an interface-adjacent O vacancy for o-Hf0.5Zr0.5O2(100) on a-SiO2 (at a depth of 0.7 Å in orthorhombic Hf0.5Zr0.5O2, measured from interface 1) was studied in HSE06 (remark: one site in one model; the defect moves or rebonds away from this site; this method missed its lab check), where its ε(+2/0) − E_VBM (orthorhombic Hf0.5Zr0.5O2) equals 4.90 eV.
an interface-adjacent O vacancy for o-Hf0.5Zr0.5O2(100) on a-Al2O3 (z = 3.9 Å into a-Al2O3 (z = 0 at interface 2), bonding neighbors: 3 Al) was studied in HISS (remark: one site in one model; a nearby site is lower; a lower state of another sort isn't counted; includes a wider rearrangement of the stack; not converged with the cell's size; a lower structure may be missing; the same calculation in HSE06 missed its lab check), where its ε(+2/0) − E_VBM (orthorhombic Hf0.5Zr0.5O2) equals 5.07 eV.